{"formula": "3C-GaP", "case": "complex formed by a nitrogen-on-phosphorus substitution and a phosphorus vacancy defect (NP–VP), charge 0, spin 1/2, about C1 symmetry, nucleus: P with 4 Ga at 2.35 to 2.38 Å, 6.16 Å from the atom with the most spin", "xc": "PBEsol on HSE06 geometries", "remark": "this charge is never the stable one", "net spin on the atom (in its Voronoi cell) [electrons]": 0.024}
{"formula": "HfZrO4", "sg": "Pc", "case": "manganese-on-hafnium substitution (MnHf), polar orthorhombic phase, Hf and Zr in alternate (001) planes, charge 0, spin 3/2, about C1 symmetry, nucleus: Mn with 6 O at 1.85 to 2.06 Å, part of the defect and with the most spin", "xc": "HSE06", "net spin on the atom (in its Voronoi cell) [electrons]": 3.084, "net s spin on the atom (in its PAW sphere) [electrons]": 0.019, "net p spin on the atom (in its PAW sphere) [electrons]": 0.030, "net d spin on the atom (in its PAW sphere) [electrons]": 3.028}
{"formula": "4H-SiC", "case": "cadmium-on-silicon substitution (CdSi), 4H polytype, charge 0, spin 1, on the hexagonal site of Si, about Cs symmetry, nucleus: Si with 4 C at 1.84 to 1.89 Å, 1.84 Å from the atom with the most spin, mean of 2 alike", "xc": "PBEsol on HSE06 geometries", "net spin on the atom (in its Voronoi cell) [electrons]": 0.008}
{"formula": "wurtzite GaN", "sg": "P63mc", "case": "calcium-on-gallium substitution (CaGa), charge +1, spin 1, about Cs symmetry, nucleus: Ga with 4 N at 1.93 to 1.95 Å, 4.68 Å from the atom with the most spin, mean of 2 alike", "xc": "PBEsol on HSE06 geometries", "net spin on the atom (in its Voronoi cell) [electrons]": 0.003}